Calculated properties

| Compound | System | Method | Remark | Result |
|---|---|---|---|---|
| gaseous NiO(OH) | name: hydroxooxonickel | PBE0-D3(BJ)//ωB97X-D3(BJ) | not checked against measurements | VIE 10.64 eV; vertical electron affinity (VEA) 2.61 eV; EA_adiab 2.66 eV; vertical electron detachment energy of the anion 2.75 eV |
| gaseous WI | name: tungsten monoiodide | PBE0-D3(BJ)//ωB97X-D3(BJ) | not checked against measurements; includes a large, rough spin-orbit shift | VIE 7.69 eV; adiabatic ionization energy 7.63 eV |
| gaseous GeO(OH) | name: hydroxooxogermanium | ωB97M-V//ωB97X-D3(BJ) | not checked against measurements; spin-contaminated | VIE 10.55 eV |
| gaseous MoFCl2 | name: dichlorofluoromolybdenum | r2SCAN-D4//ωB97X-D3(BJ) | not checked against measurements | VIE 9.11 eV; adiabatic ionization energy 8.88 eV; vertical electron affinity (VEA) 1.22 eV; EA_adiab 1.99 eV; vertical electron detachment energy of the anion 2.76 eV |
| gaseous GeCl3(OCH2CF3) | name: trichloro(2,2,2-trifluoroethoxy)germane | ωB97M-V//ωB97X-D3(BJ) | not checked against measurements | VIE 11.54 eV; adiabatic ionization energy 10.68 eV; vertical electron affinity (VEA) 0.31 eV; EA_adiab 1.99 eV; vertical electron detachment energy of the anion 3.74 eV |
| gaseous (SiCl3)2O | name: hexachlorodisiloxane | B2GP-PLYP-D3(BJ)//ωB97X-D3(BJ) | - | VIE 11.57 eV; adiabatic ionization energy 10.87 eV; EA_adiab 0.71 eV |
| gaseous MoCp(CO)2 | name: dicarbonyl(cyclopentadienyl)molybdenum | B2GP-PLYP-D3(BJ)//ωB97X-D3(BJ) | - | VIE 7.23 eV |
| gaseous SnCl2(NMe3) | name: dichloro(trimethylamine)tin | B2GP-PLYP-D3(BJ)//ωB97X-D3(BJ) | not checked against measurements | VIE 8.81 eV; adiabatic ionization energy 8.36 eV; EA_ad (anion is a loosely bound fragment complex) 0.54 eV; VDE (anion optimizes to a loose complex of fragments) 1.84 eV |
| gaseous BH(OMe)2 | name: dimethoxyborane | B2GP-PLYP-D3(BJ)//ωB97X-D3(BJ) | not checked against measurements | VIE 10.78 eV; adiabatic ionization energy 10.32 eV |
| gaseous IrCp(PF3) | name: (cyclopentadienyl)(trifluorophosphine)iridium | PBE0-D3(BJ)//ωB97X-D3(BJ) | not checked against measurements; a ground state's spin is unsure | VIE 7.23 eV; adiabatic ionization energy 6.88 eV; vertical electron affinity (VEA) 1.29 eV; EA_adiab 1.73 eV |
| gaseous GeH2(C2H4) | name: (ethylene)dihydridogermanium | ωB97M-V//ωB97X-D3(BJ) | not checked against measurements | VIE 8.30 eV; adiabatic ionization energy 7.80 eV; adiabatic electron affinity including structural rearrangement of the anion 0.41 eV; vertical electron detachment energy of the rearranged anion 1.30 eV |
| gaseous CF3CH2 | name: 2,2,2-trifluoroethyl radical | ωB97M-V//ωB97X-D3(BJ) | not checked against measurements | VIE 10.63 eV; adiabatic ionization energy (rearranged cation) 8.87 eV; vertical electron affinity (VEA) 1.01 eV; vertical electron detachment energy of the anion 2.08 eV |